hydroxylated monoclinic HfO2(-111), with 2.3 terminal OH and 2.3 bridging OH per nm², reaction OH* + MeSO3H → O3SMe* + H2O (surface group's replacement), 1.31 nm² cell by RPBE//r2SCAN+rVV10 (remark: not checked against measurements; a more strongly bound state lies off this path) → pre-reaction adsorption energy, negative when bound 0.01 eV
Si0.5Ge0.5(100)-(2×1), with one Cl on each dimer atom, etch step (*Si)2(*SiCl)GeCl + Cl2(g) → (*Si)2GeCl2 + *SiCl2 (Cl2 breaking the Ge-Si dimer bond), at a site where one Ge atom starts bonded to Cl at 2.16, Si at 2.40, Si at 2.41, Si at 2.46 Å, 1.22 nm² cell by RPBE//r2SCAN+rVV10 (remark: not checked against measurements; one random arrangement of the alloy) → binding energy of the reactant on the surface before reaction (negative if bound) 0.11 eV, E(product) − E(separated reactants) -0.02 eV, energy of reaction at the most stable site found, referenced to the separated reactants -0.09 eV